Compound; Space group; Functional; Formation energy from the elements [eV atom⁻¹]
Zn4(SH)S3Cl; No. 31; HSE06+D3; -0.90
ThOS; P213; r2SCAN+rVV10; -3.30
Co5Au2Al6; P4/mmm; r2SCAN; -0.47
Ba2ScGeO3; No. 129; r2SCAN+rVV10; -2.69